CaCl₆Mn, ultrathin sheet by DFT-PBEsol → IP 7.74 eV
SSe₃Sn₂ [R3̄m, no. 166], ultrathin sheet, 2-layer slab by MS-B86bl → IP 6.12 eV
F₆PbPd [R3̄m, no. 166], (112̄0)-oriented surface, 3.7 Å slab by DFT-PBEsol → IP 7.90 eV
Ca2CrN3 [P-1], (100) surface, 14.1 Å film by DFT-PBEsol → IP 2.57 eV
Mo2SeS3 [Pm], sheet, 3 layers by HSE06+D3 (remark: doubtful) → IP 6.18 eV
AsBrS [P2₁/m, no. 11], ultrathin sheet, 2-layer slab by rVV10 → IP 6.42 eV
CdHgTe₅Zn₃ [R3m, no. 160], (112̄0)-oriented surface, 6.6 Å slab by DFT (r2SCAN) → IP 5.41 eV
BaMgO2 [Pnma], (001) surface, 6.0 Å film by DFT-PBEsol → IP 4.85 eV
Ag₂HgSe₃SiTe [Cm, no. 8], (010)-oriented surface, 12.5 Å slab by mBEEF → IP 5.93 eV
AlAsGaSb [Pmm2, no. 25], (100)-oriented surface, 10.5 Å slab by DFT-PBEsol → IP 4.69 eV
Na₂CN₂ (sodium cyanamide) [C2/m, no. 12], (100)-oriented surface, 11.8 Å slab by DFT (LDA) → IP 4.33 eV
As₂B₄PSb [Cm, no. 8], (010)-oriented surface, 8.5 Å slab by HISS+SOC → IP 5.93 eV
Cl₆CoLiRb₂ [P3̄m1, no. 164], (112̄0)-oriented surface, 13.7 Å slab by DFT-PBEsol → IP 5.68 eV
In3AsSSe2 [Pmn21], (100) surface, 6.2 Å film by r²SCAN+D3(BJ)-ATM → IP 5.79 eV
BiBrMgS₂ [C2/m, no. 12], (100)-oriented surface, 18.9 Å slab by vdW-DF-C09 → IP 5.26 eV
LiGaO2 [I-42d], (110) surface, 9.5 Å film by DFT-PBEsol → IP 6.29 eV
BiSe₄Tl₅ [C2/m, no. 12], (110)-oriented surface, 8.3 Å slab by TASK → IP 4.82 eV
GaAlS2Se [Cm], (010) surface, 11.2 Å film by MS-PBEl → IP 6.15 eV
GeTe₂ (germanium ditelluride) [I4̄2d, no. 122], (110)-oriented surface, 12.4 Å slab by hybrid DFT (HSE06) → IP 5.34 eV
CaO₆SrTi₂ [I4̄2m, no. 121], (100)-oriented surface, 8.1 Å slab by LDA+U → IP 6.30 eV
AlSe (aluminum monoselenide) [P6₃mc, no. 186], ultrathin sheet, 4-layer slab by BLYP+D3(BJ) → IP 4.84 eV
HgS₃TeZn₃ [P3m1, no. 156], (112̄0)-oriented surface, 8.0 Å slab by DFT-PBEsol → IP 5.49 eV
AlN₂Sc [P3m1, no. 156], (112̄0)-oriented surface, 6.6 Å slab by hybrid DFT (HSE06) → IP 5.20 eV
Ga₂InSb₃ [Cmc2₁, no. 36], (110)-oriented surface, 4.3 Å slab by hybrid DFT (HSE06) → IP 5.47 eV